DFT results

We ran r2SCAN with spin–orbit coupling on ScPSe2S2 (P-1, no. 2) and found that its undoped electrical conductivity over relaxation time along the best-conducting direction at 900 K is 0.0012 ×10¹⁸ per Ω m s, its undoped electrical conductivity over relaxation time along the second principal axis at 900 K is 0.00056 ×10¹⁸ per Ω m s and its smallest principal value of intrinsic σ/τ at 900 K is 0.00012 ×10¹⁸ per Ω m s.

When free carriers (electrons) in barium zirconium titanium oxide (Ba2ZrTiO6) (Fm-3m, no. 225) is calculated with r2SCAN with spin–orbit coupling, the (PF/τ)_max (300 K) is 28 ×10¹⁰ W/(m K² s), the (PF/τ)_max (600 K) is 68 ×10¹⁰ W/(m K² s) and the (PF/τ)_max (900 K) is 100 ×10¹⁰ W/(m K² s).

When β-NiB4O7 (calculated at 300 K) is calculated with r2SCAN+U, the κL ∥ a (within one 100 nm grain) is 13 W/mK, the κL ∥ b (within one 100 nm grain) is 15 W/mK and the c-axis lattice thermal conductivity of a single 100 nm grain is 19 W/mK.

When barium platinum oxide (BaPtO3) (P6_3mc, no. 186) is calculated with DFT (r2SCAN), the cV(298 K) is 0.260 J/g·K.

When ThPdIn (P-62m) is calculated with DFT (r2SCAN), the rms displacement of Th along c at 298 K is 0.083 Å, the root mean square atomic displacement (Th, ⊥ c, 298 K) is 0.083 Å, the rms displacement of Pd along c at 298 K is 0.097 Å, the root mean square atomic displacement (Pd, ⊥ c, 298 K) is 0.095 Å, the rms displacement of In along c at 298 K is 0.086 Å and the root mean square atomic displacement (In, ⊥ c, 298 K) is 0.085 Å.

When ZnCr2TiO6 (R3) is calculated with r2SCAN+U and HSE06, the wavenumber of the highest-lying longitudinal polar phonon is 764 cm⁻¹.

We ran DFT (r2SCAN) on Cu2SiS3 (Cmc21) (at 300 K) and found that its third- to second-order force ratio F3/F2 in percent at classical thermal displacements is 20, its percentage contribution of four-phonon processes to the scattering of heat-carrying phonons is 14 and its tunnelling contribution as a percentage of thermal conductivity is 2.

When PbRbPS4 (Pnma, no. 62) is calculated with r2SCAN+rVV10 (remark: has imaginary modes; without LO-TO splitting), the highest optical phonon frequency at Γ is 570 cm⁻¹.

We ran DFT (r2SCAN) on PtGeSe (Pca21) and found that its static k value is 24.4.

We ran r2SCAN+U on cubic CoKF3 and found that its first moment of the normalized potassium partial phonon density of states is 124 cm⁻¹, its first moment of the normalized cobalt partial phonon density of states is 232 cm⁻¹ and its first moment of the normalized fluorine partial phonon density of states is 251 cm⁻¹.

We ran DFT (r2SCAN) on Ga2Cu2TeS3 (C2, no. 5) and found that its u_rms(Te) along a at 298 K is 0.094 Å, its Te rms displacement from equilibrium along b, ⟨u_b²⟩^(1/2), at 298 K is 0.088 Å, its rms displacement of Te along c at 298 K is 0.092 Å, its u_rms(S) along a at 298 K is 0.090 Å, its S rms displacement from equilibrium along b, ⟨u_b²⟩^(1/2), at 298 K is 0.090 Å and its rms displacement of S along c at 298 K is 0.091 Å.

We ran r2SCAN+rVV10 on MgZn2Te3 (Cc) (at 300 K) and found that its lattice thermal conductivity along the a axis is 12 W/mK, its phonon thermal conductivity along b is 11 W/mK and its κ_lat (c axis) is 12 W/mK.